Computed values

[PBEsol] ilmenite-type O3SiZn (R-3): energy relative to the Ibam structure = 27.91 meV/atom
[LDA (VWN)] BeCl2 (P-3m1) (remark: doubtful: it includes the strain energy of another functional's geometry): energy relative to the Ibam structure = 175.4 meV/atom
[PBE] akimotoite (MgSiO3) (R-3): energy relative to the Ibam structure = 79.06 meV/atom
[PET-OMAD-S (machine-learned potential)] S2Si (Pa-3) (remark: doubtful: it includes the strain energy of another functional's geometry): energy relative to the Ibam structure = 378.8 meV/atom
[PBEsol+D3(BJ)] Se2Si (Pa-3) (remark: doubtful: it includes the strain energy of another functional's geometry): energy relative to the Ibam structure = 169.7 meV/atom